Within r²SCAN+rVV10, tetragonal CuAlGeTe<sub>4</sub> (I-4, No. 82) is found to have a formation energy of -0.25 eV per atom.
Within G0W0 from r²SCAN, rhombohedral K<sub>4</sub>P<sub>3</sub>H<sub>7</sub> (R3, No. 146) is found to have a least direct gap by G0W0 from r2SCAN of 5.29 eV and an excess of the least direct gap over the band gap by G0W0 from r2SCAN of 0.00 eV.
Within r²SCAN+rVV10, Li2Br3O2(ClO2) (P-1) is found to have a static dielectric constant of 7.1.
Within r2SCAN, hexagonal Sr<sub>2</sub>CaPd<sub>3</sub>P<sub>3</sub> (P-62m, No. 189) is found to have a calculated band gap of 0.00 eV.
Within r2SCAN, tetragonal Ba<sub>2</sub>PdH<sub>4</sub> (I4/mmm, No. 139) is found to have a formation energy of -0.52 eV per atom.
Within HSE06, tetragonal ordered Cs<sub>0.5</sub>Rb<sub>0.5</sub>N<sub>3</sub> (P4/nbm, No. 125) is found to have a calculated band gap of 5.33 eV.
Within r²SCAN+rVV10, tetragonal Cs<sub>2</sub>NbSCl<sub>5</sub> (I4mm, No. 107) is found to have a lowest optical vibration at Γ of 55 cm⁻¹, a highest vibration at Γ, with the longitudinal shift of 507 cm⁻¹ and a mean frequency of the polar vibrations of 98 cm⁻¹.
tetragonal BiHgO<sub>2</sub>I (P4mm, No. 99) was studied in r2SCAN, where its hole mass in the heaviest direction equals 6.29 mₑ, its holes' distance to the next band at their edge equals 0.48 eV, its electrons' least distance to the next band, among the states near their edge equals 0.85 eV, its holes' least distance to the next band, among the states near their edge equals 0.26 eV and its mean electron mass within the layers in r2SCAN equals 0.33 mₑ.
trigonal ThNF (P-3m1, No. 164) was studied in r²SCAN+rVV10, where its volume equals 15.9 Å³ per atom.
Within HSE06, cubic KLiBaZnF<sub>6</sub> (F-43m, No. 216) is found to have a calculated least direct gap of 8.29 eV.
Within r²SCAN+rVV10, rhombohedral KNaCeTeO<sub>6</sub> (R3, No. 146) is found to have a formation energy of -2.16 eV per atom.
Within a calculation of effective masses (r²SCAN on HSE06's structure, without spin-orbit coupling), rhombohedral RaBaS<sub>2</sub> (R-3m, No. 166) is found to have a mean hole mass of 1.00 mₑ, a density-of-states mass of the electrons of 1.09 mₑ, an electron mass in the lightest direction of 0.46 mₑ, an electron mass in the heaviest direction of 0.46 mₑ, an electrons' distance to the next band at their edge of 3.31 eV and a density-of-states mass of the holes of 4.16 mₑ.
Within DD-r²SCANH with spin-orbit coupling, Sr2PbSe3 (I4/mmm) is found to have an excess of the least direct gap over the band gap by DD-r2SCANH of 0.00 eV.
As measured, TlBr (Pm-3m) has a formation enthalpy of -41.9 kcal/mol (298 K). Within rev-vdW-DF2, TlI-type TlBr is found to have a formation energy of -0.85 eV per atom.
cubic CaScReH<sub>6</sub> (F-43m, No. 216) was studied in PBEsol, where its rise of pressure for each kelvin at fixed volume and 300 K by PBEsol equals 5.30 MPa/K.
Within r²SCAN+rVV10, tetragonal ScAsTe (P4/nmm, No. 129) is found to have a net magnetic moment of 0.00 μB per atom.
hexagonal CaPd<sub>3</sub>In<sub>2</sub> (P6mm, No. 183) was studied in r2SCAN, where its phonon-limited resistivity at 300 K along the best direction equals 3.65 μΩ cm, its ratio of the highest to the lowest resistivity by direction equals 7.57, its phonon-limited resistivity at 77 K by Ziman's formula in r2SCAN equals 1.72 μΩ cm, its rise of the phonon-limited resistivity with temperature at 300 K in r2SCAN equals 0.35 % per K, its Drude lifetime of the electrons at 300 K in r2SCAN equals 23.3 fs and its plasma energy in r2SCAN equals 4.93 eV.
Within r2SCAN, orthorhombic SrHgSn<sub>2</sub>O<sub>6</sub> (Pmc2<sub>1</sub>, No. 26) is found to have a volume of 12.9 Å³ per atom.
Within r²SCAN+rVV10, trigonal BiPtSe (P3m1, No. 156) is found to have a formation energy of -0.33 eV per atom.
When ZnSeO3 (orthorhombic) is measured, the density is 4.75 g/cm³ (calculated from X-ray cell). orthorhombic ZnSeO<sub>3</sub> (Pnma, No. 62) was studied in HSE06, where its calculated least direct gap equals 5.36 eV, its density equals 5.51 g/cm³ and its energy above competing phases equals 71 meV/atom.
Within r2SCAN, tetragonal Na<sub>2</sub>TlTaSe<sub>4</sub> (I-42m, No. 121) is found to have an electronic permittivity by r2SCAN of 6.19.
Within r²SCAN, of the electrons alone, at long wavelengths, orthorhombic La<sub>3</sub>InO<sub>6</sub> (Cmc2<sub>1</sub>, No. 36) is found to have a refractive index of 2.052 and a birefringence of 0.060.
Within an optimally tuned hybrid (PBE-based, with a spin-orbit correction), Cs<sub>2</sub>AgSbCl<sub>6</sub> double perovskite (Fm-3m, No. 225) is found to have a calculated excess of the least direct gap over the band gap, by the optimally tuned hybrid of 1.07 eV.
tetragonal La<sub>2</sub>CuFeO<sub>6</sub> (I4/m, No. 87) was studied in r²SCAN+U, where its density equals 6.97 g/cm³ and its energy above competing phases equals 6 meV/atom.
Within r2SCAN, rhombohedral ScAc<sub>3</sub>O<sub>6</sub> (R3, No. 146) is found to have a density of 8.07 g/cm³, an energy above competing phases of 135 meV/atom and a cohesive energy of 6.74 eV/atom.
Within r²SCAN+rVV10, triclinic BaIBr<sub>2</sub> (P-1, No. 2) is found to have a calculated band gap of 1.99 eV.
Within r2SCAN, rhombohedral CaOsCuH<sub>6</sub> (R3m, No. 160) is found to have a volume of 9.5 Å³ per atom.
Within r²SCAN+rVV10, tetragonal MoReO<sub>4</sub>F<sub>2</sub> (P4/mmm, No. 123) is found to have a least plasma energy over polarisations of 1.22 eV, a share of sunlight that a flat surface absorbs of 36 %, a plasmonic quality −ε1/ε2 at 633 nm of 8.53, a reflectance at 633 nm of 63 %, a transmittance of daylight through a film 10 nm thick of 92 % and a contrast of the reflectance between polarisations at 633 nm of 94 points.
Within PBE, orthorhombic LiTi<sub>2</sub>Si<sub>2</sub> (Immm, No. 71) is found to have a density of 3.57 g/cm³, an energy above competing phases of 106 meV/atom, a cohesive energy of 4.80 eV/atom and a states at Fermi level of 0.54 per eV per atom.
Within r2SCAN, TlBiSe2 (R-3m) is found to have a density of 7.86 g/cm³, an energy above competing phases of -66 meV/atom and a cohesive energy of 2.86 eV/atom.
orthorhombic GeB<sub>2</sub>O<sub>5</sub> (Pna2<sub>1</sub>, No. 33) was studied in r2SCAN, where its formation energy equals -2.23 eV per atom.
monoclinic CsNb<sub>2</sub>O<sub>5</sub>F (Cc, No. 9) was studied in r2SCAN (remark: without LO-TO splitting), where its highest zone-center phonon frequency equals 914 cm⁻¹.